At the hybrid DFT (HSE06) level, a Re-for-Nb substitution in WC-type niobium(III) nitride in P-6m2 (1 in 18) (remark: doubtful: it includes the strain energy of another functional's geometry) shows a ΔE_sub of 3.40 eV.

At the DFT-PBEsol level, Co4RhNiAl6 in Imm2 shows a degree of spin polarisation around E_F of 6.32 %, a largest local magnetic moment (spin contribution) of 0.193 μ_B and an enthalpy of mixing ΔH_mix from the Immm end members Rh5NiAl6 and Co5NiAl6 of 10.28 meV/atom.